Simulation summary

HISS gives a Si dangling bond (backed by two Si and one Ge, a centre of the Pb family) with added OH near the interface of SiO2 on Si0.5Ge0.5(001) strained to Si (0.9 Å into the Si0.5Ge0.5 from interface 1) (remark: one site in one model; the site was built around H, so may be tight; a lower structure may be missing; includes a wider rearrangement of the stack; not checked against measurements) a passivation reaction energy (negative if exothermic) exchanging atoms with O2 molecules and H2 molecules at a Fermi level at mid-gap of Si0.5Ge0.5 of -4.75 eV and a passivation energy E_pass (H2O in, 1/2 H2 out, negative = exothermic) at midgap Fermi level of Si0.5Ge0.5 of -1.99 eV.